r2SCAN+rVV10 predicts that a gain peak (mostly the C-H stretch of CH3 bonded to N) in the infrared difference spectrum (after less before, reacting groups only, field normal to the surface, 20 cm-1 line width) of the step Hf-O-H* + Hf(NMe2)4 → Hf-O-Hf(NMe2)3* + HNMe2 (earlier: HfCl4 binds at O-H and loses Cl as HCl, then H2O replaces the grafted group's Cl with OH, releasing HCl (three times)) on low-cristobalite SiO2(101) (single-silanol coverage: 4.9 nm⁻²) (1.6 nm² cell) (remark: not checked against measurements; the product may have lower forms) has an integrated absorption intensity A gained per cell, as for one IR line of equal height of 23 km/mol.